DFT results

- α-quartz germanium dioxide in No. 152, Ge vacancy defect (VGe), charge -1, spin 1/2, about C1 symmetry, nucleus: O with 1 O at 1.45 Å and 1 Ge at 1.81 Å, part of the defect, 2.9 Å from the atom with the most spin: HSE06 (remark: this charge is never the stable one) isotropic hyperfine interaction with the oxygen-17 nucleus -2.73 MHz, A_dip(¹⁷O) (A∥ = A_iso + 2A_dip) -1.36 MHz, oxygen-17 quadrupole coupling constant (QCC) -18.3 MHz, η_EFG 0.64, N↑ − N↓ in the atom's Voronoi cell 0.006 electrons, site-projected net spin of p character (PAW sphere) 0.005 electrons
- [Ce(O2)(H2O)6]²⁺(aq), distorted dodecahedral, singlet, ligand bound by 2 O; ligand, in any protonation state: peroxide: B3LYP-D4/C-PCM with no outer waters (remark: a structure keeps a stray imaginary mode) length of the O–H bond to the most positive H atom 0.971 Å, zero-point energy 384.2 kJ mol⁻¹, coordination number of Ce 8
- gas-phase reaction Nb(OtBu)5 → Nb(OtBu)4 + OtBu: a collision-limit estimate on r²SCAN-D4//PBE0-D3(BJ) (remark: not checked against measurements) log10 of an upper bound on the high-pressure rate constant in s⁻¹ at 200 °C -17.8, log10 of an upper bound on the high-pressure rate constant in s⁻¹ at 300 °C -11.1, log10 of an upper bound on the high-pressure rate constant in s⁻¹ at 400 °C -6.5
- gaseous Ni(CO)(PF3), name: carbonyl(trifluorophosphine)nickel: PBE0-D3(BJ)//ωB97X-D3(BJ) (remark: not checked against measurements; the double hybrid and the other functionals disagree) IP_vert 7.96 eV, adiabatic ionisation energy 7.34 eV, vertical EA 0.55 eV, EA_ad 0.81 eV, anion vertical electron detachment energy (VEDE) 1.12 eV
- gas-phase dissociative ionization e⁻ + Ta(tBu)F4 → TaF4 + tBu⁺ + 2 e⁻: ωB97M-V//ωB97X-D3(BJ) (remark: not checked against measurements) E_th (thermochemical, 0 K) 9.24 eV
- cobalt disilicide in No. 225, freestanding 0.61 nm (111) film, 6 atomic layers, both faces Si-terminated and cut 0.77 Å above the next Co layer, with 8.2 F atoms/nm² adsorbed in an ordered layer on the top face, 300 K, current along [1-21]: RPBE on rescaled r²SCAN geometries (remark: not checked against measurements) G_ball/W 4.26 G₀/nm, ballistic conductance normalised to cross-sectional area 0.531 ×10¹⁵ S/m², ratio of ballistic conductance per cross-sectional area to that of the bulk 0.665, conductivity relative to bulk at the same constant relaxation time 0.628, ballistic conductance ratio G/G_clean (same crystallographic direction) 0.527
- reaction Al(N(CH3)2)(CH3)2* → Al(N(CH3)2)(CH3)* + CH3* on Al/Sc-terminated Al3Sc(111): harmonic transition-state theory on RPBE//rev-vdW-DF2 log10 of the forward rate constant in s⁻¹ at 200 °C 7.2, log10 of the forward rate constant in s⁻¹ at 300 °C 8.2, log10 of the forward rate constant in s⁻¹ at 400 °C 8.9, common logarithm of the rate constant of the back reaction in s⁻¹ per site, at 300 °C and unit coverages 5.9, log10 of the reaction probability per incident gas molecule at 300 °C -8.2
- InGaZnO4 (amorphous, low density, 5.53 g/cm³), Ga atom (neighbours O at 1.80, 1.85 and 1.96 Å; H at 1.56 Å; nearest metal Zn at 2.81 Å; 1.56 Å from the defect) at interstitial H (charge -1; as H on metal; nearest metals Ga at 1.6 Å, In at 2.5 Å, In at 2.5 Å, Zn at 2.6 Å and Ga at 2.6 Å): LAK ΔSCF on r²SCAN geometries (remark: not checked against measurements; a learned potential made the glass; usually not the lowest form at this charge; without the cell's charged background, about 0.2 eV higher per unit of positive charge) Ga 2p chemical shift in binding energy, referenced to the average of all Ga sites in the defect-free film -0.43 eV
- RuHCl2 + H⁻ channel of DEA to gaseous RuH2Cl2: PBE0-D3(BJ)//ωB97X-D3(BJ) (remark: not checked against measurements) E_th (thermochemical, 0 K) 1.76 eV
- diamond cubic silicon in No. 227, interstitial Ti atom (Ti_i), charge +1, spin 3/2, about Td symmetry, nucleus: Si with 4 Si at 2.36 Å, 8.06 Å from the atom with the most spin, mean of 24 alike: HSE06 (remark: the isotropic part lacks core polarization) ²⁹Si HFC A_xx (principal value of smallest magnitude) -1.06 MHz, intermediate-magnitude principal value of the ²⁹Si hyperfine tensor -1.09 MHz, largest-magnitude principal value of the ²⁹Si hyperfine tensor -1.21 MHz
- gaseous Hf(NMe2)2(OH)⁻, singlet, anion of: bis(dimethylamido)(hydroxo)hafnium: ωB97X-D3(BJ) distance from the hafnium centre to a ligand nitrogen atom 2.076 Å, Hf–O distance 1.986 Å, N–Hf–N valence angle 111 degrees, minimum bond angle θ(N–Hf–O) 118 degrees, largest N–Hf–O bond angle 123 degrees
- the gas-phase reaction TeMe(NEtMe) → TeMe + NEtMe: r²SCAN-D4//PBE0-D3(BJ) (remark: not checked against measurements; spin-orbit coupling is treated only roughly) bond dissociation enthalpy at 298 K 145.8 kJ mol⁻¹
- Re3N in No. 187: HSE06 (remark: not checked against measurements) total Fermi surface area, summed over both spins 35.1 Å⁻², Fermi velocity averaged over the Fermi surface 7.86 ×10⁵ m/s, density of states at the Fermi level 0.349 states/(eV atom)
- 4H-silicon carbide, F atom occupying a C lattice site adjacent to a C vacancy defect (FC–VC), 4H polytype, charge 0, spin 1/2, on the quasi-cubic site of C and the quasi-cubic site of C, about C1 symmetry, nucleus: Si with 4 C at 1.85 to 1.90 Å, 2.9 Å from the atom with the most spin: HSE06 N↑ − N↓ in the atom's Voronoi cell 0.027 electrons, s-orbital spin population in the atom's PAW sphere 0.003 electrons, site-projected net spin of p character (PAW sphere) 0.004 electrons, d contribution to the site's PAW-sphere spin magnetisation 0.006 electrons
- (110)-oriented MgF2 surface, top Mg atom (originally bonded to 5 F) carrying 1 hfac (the surface has 1 F fewer), 1.58 nm² cell: r²SCAN+rVV10 atoms-in-molecules (AIM) Bader charge of Mg 1.80 e, overall QTAIM (Bader) charge of the ligands -0.90 e, outward displacement of the Mg atom 0.11 Å, shortest surface bond of the Mg atom 1.98 Å, number of unbroken bonds between the Mg atom and the surface 5
- gas-phase dissociative electron attachment e⁻ + SiCl2(NEt2) → SiCl(NEt2) + Cl⁻: r²SCAN-D4//ωB97X-D3(BJ) (remark: not checked against measurements) E_th (thermochemical, 0 K) -0.60 eV
- gaseous As(vinyl)⁺, doublet, cation of: vinylarsenic: ωB97X-D3(BJ) distance from the arsenic centre to a ligand carbon atom 1.837 Å
- Cu(111) with adsorbed Al(CH3)3Cl: r²SCAN+rVV10//rev-vdW-DF2 (remark: the same calculation in rev-vdW-DF2 missed its lab check) formation energy relative to Al(s), CH4(g), HCl(g) and H2(g) 0.00 eV
- aqueous conversion of [In(C2O4)(OH)(H2O)3] (octahedral, singlet, ligand bound by 2 carboxyl O) to [In(C2O4)(OH)(H2O)2] (trigonal bipyramidal, singlet, ligand bound by 2 carboxyl O), balanced by liquid water; ligand, in any protonation state: oxalate: PBE0-D3(BJ)/SMD//B3LYP-D4 with no outer waters (remark: not checked against measurements) standard free energy change ΔG° at 25 °C 16.0 kJ mol⁻¹
- Ge-doped wurtzite AlN with Ge on 6.25% of cation sites and charge-compensating vacancies on 2.08% of cation sites, stress-free, one quasi-random Al44Ge3N48 cell: r2SCAN longitudinal acoustic velocity along c (open circuit) 10.69 km s⁻¹
- clean W(110), reaction [S]* + HfCp2Cl2 → Cl* + [S]Hf(C5H5)2Cl* (HfCp2Cl2 = dichlorobis(cyclopentadienyl)hafnium) at a full inhibitor layer of butanethiol (bound by BuSH → C4H9* + S* + ½ H2; 2.7 per nm²), 1.48 nm² cell, gas at 10 Pa: transition-state theory on rev-vdW-DF2//r²SCAN+rVV10 (remark: not checked against measurements; from a constrained structure, not a true saddle; the product can fall back, so it assumes a further step that takes 1 s; the separated products may be too high; with estimated vibrations) log₁₀ of the net reaction rate per surface site (s⁻¹) at 150 °C, side reactions ignored -17.5, log₁₀ of the net reaction rate per surface site (s⁻¹) at 250 °C, side reactions ignored -17.0, log₁₀ of the net reaction rate per surface site (s⁻¹) at 350 °C, side reactions ignored -16.7
- Ga DB backed by three N atoms near the interface of SiO2 with the polar faces of Al0.25Ga0.75N, 0.6 Å into the Al0.25Ga0.75N from interface 1, the metal face, (0001), of Al0.25Ga0.75N against SiO2, total charge 0, reaction: Ga• + H2O → Ga-OH + H: RPBE (remark: one path at one site in one model; the released atom ends up bonded, not free; may include a change elsewhere in the stack; the reactants have a lower arrangement; not checked against measurements) energy of the initial state with respect to the neutral dangling bond plus free H2O -0.51 eV
- amorphous SiO2 with 4.1 OH per nm², reaction O-H* + Ru(EtCp)2 → O-Ru(EtCp)* + EtCpH (Ru(EtCp)2 = bis(ethylcyclopentadienyl)ruthenium) at a full inhibitor layer of trimethoxy(propyl)silane (bound by Si(nPr)(OMe)3 + H* → SiC5H13O2* + CH4O; 2.8 per nm²), less one molecule per cell,, 1.45 nm² cell, gas at 10 Pa: transition-state theory on ωB97M-V//r²SCAN+rVV10 (remark: not checked against measurements; one patch of a glass that a learned potential made; the slab has a lower form; with estimated vibrations) log₁₀ of the net reaction rate per surface site (s⁻¹) at 150 °C, side reactions ignored -24.2, log₁₀ of the net reaction rate per surface site (s⁻¹) at 250 °C, side reactions ignored -20.3, log₁₀ of the net reaction rate per surface site (s⁻¹) at 350 °C, side reactions ignored -17.5
- initially bare TiN(100), then modified (added O: 1.4 per nm²), recoil ejection of TiO from the surface, kick along the outward normal to the group TiO as a whole, which has 5 Ti-N bonds to the surface and whose Ti lies 1.66 Å below the highest atom, 0.71 nm² cell at 0 K, one trajectory after a recoil of 7.891 eV: r²SCAN molecular dynamics normal component of the TiO kinetic energy after 167.54 fs 0.27 eV